First-principles data

| formula | space group | system | theory | V/N [Å3/atom] |
|---|---|---|---|---|
| tetragonal ordered Ta0.5Nb0.5Co3 | #123 | uniaxial strain ε = +4.5% along [001] | DFT-PBEsol | 11.7 |